Simulation summary

With PBE, we obtain for Zr₂VCo₃Si₃ (Amm2) a mass per unit volume of 6.590 g/cc, a mean nearest-neighbour distance of 2.448 angstrom, a cell parameter a of 3.774 angstrom, a b-axis length of 10.38 angstrom, a c-axis length of 6.357 angstrom and a mean Co-site bond distance (CN = 12) of 2.682 angstrom.

Calculations on Na2InSn (P63/mmc) with PBE yield a mass per unit volume of 3.894 g/cc, a mean nearest-neighbour distance of 3.155 angstrom, a cell parameter a of 5.246 angstrom, a c-axis length of 10.00 angstrom and a mean In-site bond distance (CN = 3) of 3.029 angstrom.

With LDA, we obtain for GeSi₂O₆ (C222) a mass per unit volume of 2.879 g/cc, a mean nearest-neighbour distance of 1.621 angstrom, a cell parameter a of 5.111 angstrom, a b-axis length of 8.985 angstrom, a c-axis length of 5.646 angstrom and a mean Ge-site bond distance (CN = 4) of 1.720 angstrom.

Calculations on Sc₈InGaN₁₀ (P-1) with PBE yield a mass per unit volume of 4.924 g/cc, a mean nearest-neighbour distance of 2.224 angstrom, a cell parameter a of 5.518 angstrom, a b-axis length of 6.404 angstrom, a c-axis length of 7.162 angstrom and a mean Ga-site bond distance (CN = 6) of 2.240 angstrom.